Crystal, Space group, Case, Theory, Remark, Result
aluminium nitride (AlN), -, "beryllium–vacancy complex (Be_{Al}–V_{N}), total spin moment of 0 μB in the 0 charge state and 1 μB in the -1 charge state", HISS, "such barriers missed their lab check, and real ones can be far lower", Marcus activation energy for electron capture by the defect in charge state 0 0.00 eV
gaseous ZnH(NEtMe), -, name: (ethylmethylamido)hydridozinc, binary-encounter-Bethe (BEB) theory on G0W0 levels//ωB97X-D3(BJ), not checked against measurements, total electron impact ionisation cross-section at 8 eV 0.0178 Å²; total electron impact ionisation cross-section at 10 eV 0.389 Å²; total electron impact ionisation cross-section at 12 eV 0.861 Å²; total electron impact ionisation cross-section at 15 eV 2.30 Å²; total electron impact ionisation cross-section at 20 eV 5.34 Å²; total electron impact ionisation cross-section at 30 eV 9.82 Å²
gaseous Ti(CH2tBu)Cl3⁻, -, "doublet, anion of: trichloro(neopentyl)titanium", ωB97X-D3(BJ), -, minimum Hirshfeld atomic spin population ρs(Cl) 0.02; maximum Hirshfeld atomic spin population for Cl 0.03
Zn substituting for W in amorphous W4N, -, mean of the per-site values, PBEsol on r2SCAN geometries, not checked against measurements; a learned potential made the glass, substitutional energy with respect to bulk zinc and bulk tungsten 0.45 eV
ZrSiO4 glass, -, "reaction Zr-O + NH3 → Zr-NH2 + H-O of one molecule with one Zr-O bond, attack at the Zr of one ZrO7 unit, on a typical 2.19 Å bond whose leaving O is linked to 1 Si and 2 Zr at 102° and 105° to it", r2SCAN on r2SCAN+rVV10 geometries, "barely checked against measurements; a learned potential made the glass; other bonds change too; probably about 0.2 eV too low, to judge by coupled cluster on molecules; the search is unsure in glasses with a metal; includes the molecule's move from another atom, where it may react more easily; leaves out any barrier to the bond's final parting", E_act with respect to the molecule's most favorable state next to the bond 1.59 eV
ordered Ga0.75Al0.25P, No. 215, "nickel-on-gallium substitution (Ni_{Ga}), ordered alloy, chemical potentials referenced to the elemental phases", DFT-HSE06, a hybrid suits this metal reservoir poorly; not checked against measurements, "defect formation energy at mid-gap 1.15 eV; energetically most favorable charge state, Fermi level halfway between VBM and CBM -1 e; energy of formation for net charge 0 with the electron chemical potential at the VBM 1.77 eV; energy of formation for net charge -1 with the electron chemical potential at the VBM 2.29 eV; energy of formation for net charge -2 with the electron chemical potential at the VBM 3.95 eV"
"Al(CH3)F adsorbate on NiAl(100), Al-terminated", -, -, r2SCAN+rVV10//rev-vdW-DF2, the same calculation in rev-vdW-DF2 missed its lab check, "formation energy referenced to solid Al and gas-phase CH4, HF and H2 -2.43 eV"
bare InAs(110) surface, -, "band of the antisymmetric Si-C stretch of CH3 bonded to Si (mixed with the rock of CH3 bonded to Si; one mode per cell) at the reacting site after the step SiMe3(NMe2) → SiMe3* + NMe2*, A_cell = 1.6 nm²", rev-vdW-DF2, the product may have lower forms, harmonic frequency 673 cm^-1
reaction ZrCp2Cl* + AlH3Cl* → ZrHCp2Cl* + AlH2Cl* on Al-terminated D023-ZrAl3(110), -, -, harmonic transition-state theory on RPBE//rev-vdW-DF2, "the path may rise further; the barrier may be far too high, as the path may not begin at the reactant's lowest pose; only an estimate, as no saddle converged; further bonds break past the saddle", "log10(kf/s⁻¹) at 200 °C, per site at unit coverages 2.3; log10(kf/s⁻¹) at 300 °C, per site at unit coverages 4.2; log10(kf/s⁻¹) at 400 °C, per site at unit coverages 5.6; base-10 logarithm of the per-site reverse rate constant in s⁻¹ at 300 °C and unit coverages -1.0"
antipolar Pbca phase of HfO2 with Y substituted on 6.25% of the cation sites and 1.56% of the O sites vacant for charge compensation, -, "coherent with the (111) plane of the polar phase at -2% biaxial strain, in its own most stable orientation, one SQS supercell (Hf30Y2O63)", DFT-r2SCAN, not checked against measurements, ΔE relative to the polar Pca2_1 film -13.6 meV per formula unit
aqueous-phase [WOCl2(OH)2(H2O)]−, -, "distorted octahedral, S = 1/2", B3LYP-D4/C-PCM with no outer waters, -, harmonic wavenumber of the highest-frequency mode 3823 cm^-1
clean AlAs(110), -, "neutral Se atom on As's site, 1.36 nm² cell", r2SCAN+rVV10, -, "average Se–host bond length in the topmost atomic layer 2.47 Å; d_mean of the Se–host bonds, Se in the 2nd atomic layer 2.53 Å; d_mean of the Se–host bonds, Se in the 3rd atomic layer 2.56 Å; fourth-layer mean Se–host bond length 2.55 Å; average Se–host bond length for Se in the sixth atomic layer 2.55 Å"
surface reaction CH3CH2OH* → CH3CH2O* + H* on the (111) face of iridium at an initial methylcyclopentadienyl (MeCp) coverage of 1.9 nm⁻², -, lateral cell area: 1.61 nm², harmonic transition-state theory on RPBE//rev-vdW-DF2, any barrier to entering the layer is left out, "log10 of the reactive uptake coefficient at 300 °C, excluding site blocking by the layer -12.1"
α-cristobalite SiO2(101) with a single-silanol density of 4.9 nm⁻², -, "band of the Si-O stretch of OH bonded to Si (mixed with the bend of OH bonded to Si; motion of the slab's own bonds; 7 modes per cell) at the reacting site after the step O-MoOCl3* + NH3 → O-MoOCl2(NH2)* + HCl (earlier: MoOCl4 binds at O-H and loses Cl as HCl), A_cell = 1.6 nm²", r2SCAN+rVV10, such values missed their lab check in r2SCAN+rVV10; the product may have lower forms, lowest harmonic frequency in the band 885 cm^-1; harmonic vibrational frequency of the band's highest mode 963 cm^-1; harmonic wavenumber ν̃ probed by a surface-normal electric field 925 cm^-1; harmonic vibrational frequency (E ∥ surface) 907 cm^-1
hafnium dioxide (HfO2), No. 29, "titanium–zirconium complex (Ti_{Hf}–Zr_{Hf}), charge -2, spin 1, about C1 symmetry, nucleus: O with 3 Hf at 2.11 to 2.17 Å and 1 Ti at 2.19 Å, 2.19 Å from the atom with the most spin", DD-PBE0 on HSE06 geometries, the electron may be partly the host's own, a_iso(¹⁷O) 2.09 MHz; anisotropic ¹⁷O hyperfine coupling constant b (A∥ = a + 2b) 0.51 MHz; ¹⁷O CQ -1.38 MHz; atomic spin population (Voronoi partitioning) 0.032 electrons
amorphous indium gallium oxide with an atomic In:Ga ratio of 1:2, -, "Ga atom (with a share of the trapped electrons; neighbours O at 1.90, 1.90 and 1.91 Å; nearest metal Ga at 2.39 Å; 2.25 Å from the defect) at an O vacancy holding one H (charge -1; as H on metal; the missing O was bonded to 3 Ga; nearest metals Ga at 1.9 Å, Ga at 2.2 Å, Ga at 2.5 Å, Ga at 2.5 Å and Ga at 2.9 Å)", HSE06 on r2SCAN geometries, "such values missed their lab check; a learned potential made the glass; metals trap two of the electrons, and in HSE06 such forms are almost never as stable as charge +1; includes a lasting rearrangement of the glass", ⁷¹Ga NMR quadrupolar coupling parameter C_Q -21.9 MHz; asymmetry ηQ of the quadrupole coupling tensor 0.33